DFT results

## non-crystalline Ga-Zn oxide of metal composition Ga:Zn = 1:2, O atom (bonded to 2 Ga and 2 Zn; to 1 Ga and 2 Zn without the defect; 2.50 Å from the defect) at an O vacancy (charge 0; the missing O was bonded to 2 Ga and 1 Zn; nearest metals Zn at 1.5 Å, Ga at 1.9 Å, Ga at 2.4 Å, Zn at 3.2 Å and Zn at 3.4 Å)
r²SCAN results
remark: such values missed their lab check; a learned potential made the glass
nuclear quadrupole coupling constant C_Q of ¹⁷O: -3.91 MHz
EFG asymmetry parameter η: 0.84

## amorphous In-Ga oxide (In:Ga = 1:2), O atom (bonded to 2 In and 1 Ga; 3.93 Å from the defect) at interstitial H (charge +1; as a hydroxyl; nearest metals Ga at 2.3 Å, In at 2.7 Å, Ga at 3.1 Å, In at 3.3 Å and Ga at 3.3 Å)
HSE06 on r²SCAN geometries results
remark: such values missed their lab check; a learned potential made the glass
nuclear quadrupole coupling constant C_Q of ¹⁷O: 5.04 MHz

## amorphous Ga-Zn oxide (Ga:Zn = 5:1), O atom (bonded to 2 Ga and 1 Zn at 1.83 to 1.97 Å) (the lower in coupling of 2 such), defect-free, quenched sample 7
HSE06 on r²SCAN geometries results
remark: such values missed their lab check; a learned potential made the glass
nuclear quadrupole coupling constant C_Q of ¹⁷O: 5.56 MHz

## non-crystalline In-Zn oxide of metal composition In:Zn = 1:5, O atom (bonded to 4 Zn; 3.73 Å from the defect) at interstitial H (charge -1; as H on metal; nearest metals Zn at 1.6 Å, Zn at 1.6 Å, Zn at 2.6 Å, Zn at 2.7 Å and Zn at 2.9 Å)
LAK on r²SCAN geometries results
remark: such values missed their lab check; a learned potential made the glass; the structure isn't a minimum in HSE06; usually not the lowest form at this charge; includes a lasting rearrangement of the glass
nuclear quadrupole coupling constant C_Q of ¹⁷O: 2.35 MHz

## amorphous mixed oxide of indium, gallium and zinc in the atomic proportions 10:1:1, O atom (of a hydroxyl; neighbours In at 2.14 Å (which has 5 O), In at 2.17 Å (6 O); H at 0.966 Å; 0.97 Å from the defect) at interstitial H (charge +1; as a hydroxyl; nearest metals In at 2.8 Å, Zn at 2.8 Å, In at 2.9 Å, Ga at 3.4 Å and In at 3.7 Å)
LAK on r²SCAN geometries results
remark: such values missed their lab check; a learned potential made the glass; includes a lasting rearrangement of the glass; the sign means little, as η is near 1
nuclear quadrupole coupling constant C_Q of ¹⁷O: -7.04 MHz
EFG asymmetry parameter η: 0.83

## non-crystalline Ga-Zn oxide of metal composition Ga:Zn = 2:1, O atom (bonded to 2 Ga and 2 Zn; 2.43 Å from the defect) at an O vacancy with one H 2.5 Å away (charge -1; as H on metal; the missing O was bonded to 2 Ga and 2 Zn; the metals nearest to the vacant site are Zn at 1.6 Å, Ga at 2.1 Å, Ga at 2.2 Å, Zn at 2.4 Å and Ga at 3.6 Å)
HSE06 on r²SCAN geometries results
remark: such values missed their lab check; a learned potential made the glass; metals trap two of the electrons
nuclear quadrupole coupling constant C_Q of ¹⁷O: 1.76 MHz

## amorphous mixed oxide of indium, gallium and zinc in the atomic proportions 1:2:1, O atom (bonded to 1 In, 1 Ga and 1 Zn; 2.67 Å from the defect) at an O vacancy with one H 3.5 Å away (charge -1; as H on metal; the missing O was bonded to 1 In and 2 Ga; the metals nearest to the vacant site are In at 1.5 Å, Ga at 1.7 Å, In at 2.6 Å, Ga at 2.9 Å and Ga at 3.2 Å)
r²SCAN results
remark: such values missed their lab check; a learned potential made the glass; metals trap two of the electrons, and in HSE06 such forms are almost never as stable as charge +1
nuclear quadrupole coupling constant C_Q of ¹⁷O: 5.54 MHz
EFG asymmetry parameter η: 0.57

## non-crystalline In-Zn oxide of metal composition In:Zn = 2:1, O atom (bonded to 2 In and 1 Zn; 2.61 Å from the defect) at an O vacancy with one H 3.8 Å away (charge -1; as H on metal; the missing O was bonded to 3 In and 1 Zn; the metals nearest to the vacant site are Zn at 1.8 Å, In at 1.8 Å, In at 2.2 Å, Zn at 2.9 Å and In at 3.2 Å)
HSE06 on r²SCAN geometries results
remark: such values missed their lab check; a learned potential made the glass; it may ionize in a larger cell; metals trap two of the electrons, and in HSE06 such forms are almost never as stable as charge +1
nuclear quadrupole coupling constant C_Q of ¹⁷O: 3.99 MHz

## amorphous In-Ga-Zn oxide (In:Ga:Zn = 3:2:1), O atom (bonded to 1 In and 2 Ga at 1.84 to 2.23 Å), defect-free, quenched sample 4
HSE06 on r²SCAN geometries results
remark: such values missed their lab check; a learned potential made the glass
nuclear quadrupole coupling constant C_Q of ¹⁷O: 4.29 MHz

## amorphous mixed oxide of indium, gallium and zinc in the atomic proportions 1:4:1, O atom (neighbours Ga at 1.79 Å (which has 4 O), In at 2.09 Å (5 O), In at 2.14 Å (4 O); 2.48 Å from the defect) at interstitial H (charge -1; as H on metal; nearest metals In at 1.9 Å, In at 2.1 Å, Ga at 2.8 Å, In at 3.0 Å and Ga at 3.0 Å)
LAK on r²SCAN geometries results
remark: such values missed their lab check; a learned potential made the glass; usually not the lowest form at this charge
nuclear quadrupole coupling constant C_Q of ¹⁷O: 4.86 MHz
EFG asymmetry parameter η: 0.46

## non-crystalline In-Zn oxide of metal composition In:Zn = 1:2, O atom (bonded to 2 In and 1 Zn; to 2 In and 2 Zn without the defect; 3.09 Å from the defect) at an O vacancy holding one H (charge -1; as H on metal; the missing O was bonded to 2 In and 2 Zn; nearest metals Zn at 1.9 Å, In at 2.1 Å, Zn at 2.4 Å, In at 2.5 Å and Zn at 2.9 Å)
r²SCAN results
remark: such values missed their lab check; a learned potential made the glass; it may ionize in a larger cell; metals trap two of the electrons, and in HSE06 such forms are almost never as stable as charge +1; includes a lasting rearrangement of the glass; the sign means little, as η is near 1
nuclear quadrupole coupling constant C_Q of ¹⁷O: -2.90 MHz
EFG asymmetry parameter η: 0.94

## amorphous mixed oxide of indium, gallium and zinc in the atomic proportions 2:3:1, O atom (bonded to 1 In and 2 Ga; 3.02 Å from the defect) at an O vacancy holding two H (charge +2; as one H on metal and a hydroxyl; the missing O was bonded to 2 In and 2 Ga; nearest metals Ga at 1.9 Å, Ga at 2.4 Å, In at 2.5 Å, In at 3.0 Å and In at 3.4 Å)
r²SCAN results
remark: such values missed their lab check; a learned potential made the glass
nuclear quadrupole coupling constant C_Q of ¹⁷O: 4.05 MHz
EFG asymmetry parameter η: 0.34

## amorphous Ga-Zn oxide (Ga:Zn = 1:1), O atom (bonded to 2 Ga and 1 Zn; 3.21 Å from the defect) at interstitial H (charge -1; as H on metal; nearest metals Zn at 1.6 Å, Zn at 1.8 Å, Ga at 2.9 Å, Zn at 3.2 Å and Zn at 3.3 Å)
HSE06 on r²SCAN geometries results
remark: such values missed their lab check; a learned potential made the glass; usually not the lowest form at this charge
nuclear quadrupole coupling constant C_Q of ¹⁷O: 5.59 MHz

## amorphous mixed oxide of indium, gallium and zinc in the atomic proportions 5:1:6, O atom (bonded to 1 In and 3 Zn at 2.01 to 2.21 Å), sample 7, generated by quenching, no defect introduced
HSE06 on r²SCAN geometries results
remark: such values missed their lab check; a learned potential made the glass
nuclear quadrupole coupling constant C_Q of ¹⁷O: -2.07 MHz

## non-crystalline In-Zn oxide of metal composition In:Zn = 5:1, O atom (bonded to 2 In and 1 Zn; 3.98 Å from the defect) at interstitial H (charge -1; as H on metal; nearest metals In at 1.9 Å, In at 2.0 Å, In at 2.9 Å, Zn at 3.1 Å and Zn at 3.4 Å)
r²SCAN results
remark: such values missed their lab check; a learned potential made the glass; usually not the lowest form at this charge
nuclear quadrupole coupling constant C_Q of ¹⁷O: 2.83 MHz
EFG asymmetry parameter η: 0.77

## non-crystalline In-Ga oxide of metal composition In:Ga = 1:5, O atom (bonded to 1 In and 3 Ga; 2.81 Å from the defect) at an O vacancy with one H 2.2 Å away (charge -1; as H on metal; the missing O was bonded to 3 Ga; the metals nearest to the vacant site are Ga at 1.5 Å, Ga at 1.6 Å, Ga at 2.2 Å, In at 3.2 Å and Ga at 3.4 Å)
HSE06 on r²SCAN geometries results
remark: such values missed their lab check; a learned potential made the glass; metals trap two of the electrons, and in HSE06 such forms are almost never as stable as charge +1
nuclear quadrupole coupling constant C_Q of ¹⁷O: -0.86 MHz